Simulation summary

O vacancy near the interface of m-HfO₂(001) on a-SiO₂, 6.2 Å into the amorphous SiO2 from interface 1 by HISS (remark: one site in one model; one charge is only metastable; includes a wider rearrangement of the stack; the same calculation in HSE06 missed its lab check) -> thermodynamic transition level ε(+2/+1) referenced to the valence band maximum of monoclinic HfO₂ 6.97 eV